Computed values

SrB2Se6 (space group Cmce) by r2SCAN + SOC -> valence spin splitting 0.00 meV, valence spin splitting coefficient α 0.00 eV Å, conduction spin splitting 0.00 meV, conduction spin splitting coefficient α 0.00 eV Å